DFT results

At the B2GP-PLYP-D3(BJ)//ωB97X-D3(BJ) level, gaseous TiOF (name: fluorooxotitanium) (remark: not checked against measurements; a ground state's spin is unsure) shows an electron affinity E(optimized neutral) − E(optimized anion) of 1.34 eV and a vertical detachment energy (VDE) of the anion of 1.36 eV.
At the transition-state theory on ωB97M-V//r2SCAN+rVV10 level, Mo(CO)6 adsorbed on a full inhibitor layer of butanoic acid (bound by nPrCOOH + OH* → C4H7O2* + H2O; 3.4 per nm²) on amorphous SiO2 with 4.1 OH per nm² (1.45 nm² cell, gas at 10 Pa) (remark: not checked against measurements; one patch of a glass that a learned potential made; the slab has a lower form; with estimated vibrations) shows a log10(equilibrium coverage) of the molecularly adsorbed species at 250 °C, as a fraction of sites and with reactions neglected of -7.7.